Simulation summary

- antiperovskite tetramanganese nitride, at 12 GPa: HSE06 magnetic moment per atom 3.0 Bohr magnetons per atom; vs expt.: Mn4N (ε, Pm-3m) at ambient pressure: saturation moment per atom = 0.228 μB (77 K, magnetic measurement)
- LuSi2NbO8 (space group I-4m2): PBEsol compression modulus 214 GPa
- Ta2AlC MAX phase (space group P63/mmc): HISS+SOC calculated E_gap 0.0 eV; vs expt.: band gap = 0 eV (211 MAX phase, a metal, no gap)
- Cd2HgSe3 (space group Cc), +1.5% biaxial strain in the (001) plane, other dimensions held: MACE-MPA-0 (machine-learned potential) (remark: without LO-TO splitting) ω_max(Γ) 158 cm^-1
- Cd4SSe3 (space group R-3m): r²SCAN (remark: without LO-TO splitting) ω_max(Γ) 238 cm^-1
- V4W3Ta2 (space group P-3m1): WC DOS within ~0.2 eV of E_F 1.133 states/eV per atom
- AlGaBaS4 (space group P4/nbm): PET-OMat-S (machine-learned potential) G_VRH 16.64 GPa, E_VRH 42.23 GPa, C11 51.44 GPa, C12 16.86 GPa, C13 13.95 GPa, C33 87.92 GPa
- In3Ru (space group P42/mnm), +2.4% [110] uniaxial strain, lateral dimensions fixed: HISS calculated E_gap 0.6 eV
- TaP (tantalum phosphide) (space group I41md), +1.6% biaxial (001) strain at constant perpendicular cell length: LDA strain energy E_s 13.31 meV atom⁻¹, mean biaxial stress (tension positive) 8.464 GPa
- InAgPdNi (space group Pmmm): optB88-vdW DOS within ~0.2 eV of E_F 0.282 states/eV per atom
- Sr2LuWO6 (space group C2/m): MS-B86bl ΔH_f -2.7 eV/atom
- NiCo4Sc5 (space group P4/mmm), uniaxial [100] strain of +0.8%: r²SCAN lattice parameter c 15.60 Å, crystal density 5.533 g/cm³, average nearest-neighbor distance 2.710 Å, shortest Co–neighbor distance in the first coordination shell 2.691 Å, d_max from Co to its first coordination shell 2.752 Å, average lateral strain -0.174 %